{"formula": "CsLi3Cl4", "sg": "Cmmm", "xc": "DFT-PBEsol", "formation energy from the elements [eV per atom]": -1.74}
{"formula": "IrAgRb2F6", "sg": "Fm-3m, #225", "xc": "DFT-r2SCAN", "calculated minimum direct band gap [eV]": 2.071}